Computed values

Crystal	Functional	Remark	log₁₀[k_∞(100 °C)/(cm³ molec⁻¹ s⁻¹)]	log₁₀[k_∞(200 °C)/(cm³ molec⁻¹ s⁻¹)]	log₁₀[k_∞(300 °C)/(cm³ molec⁻¹ s⁻¹)]	log₁₀[k_∞(400 °C)/(cm³ molec⁻¹ s⁻¹)]
gas-phase formation of Rh(CH2CHCH2)2Cl and Al(CH2CHCH2)Cl2 from Rh(CH2CHCH2)3 and AlCl3 via ligand exchange	transition-state theory with Eckart tunneling on PBE0-D3(BJ)//ωB97X-D3(BJ)	not checked against measurements; in ωB97M-V at 300 °C it's limited by the products' separation, so only an upper bound; overstated, as the saddle lies below the reactants	-19.6	-17.1	-15.4	-14.2
gas-phase CH4 activation by Co(CO)2(NO) through oxidative addition to yield CoH(CH3)(CO)2(NO)	transition-state theory with Eckart tunneling on r²SCAN-D4//ωB97X-D3(BJ)	the same calculation in ωB97M-V missed its lab check on rates; spin-contaminated; may be far slower at low pressure	-25.3	-22.7	-21.0	-19.8